Simulation summary

Al3InAs4 (P-43m, cubic), point defect Mo_Al, ordered alloy; HSE; distance between Mo and its nearest neighbor As in the +1 charge state: 2.47 Å; Δr(Mo) from the lattice site, q = +1: 0.01 Å; distance between Mo and its nearest neighbor As in the 0 charge state: 2.52 Å; Δr(Mo) from the lattice site, q = 0: 0.01 Å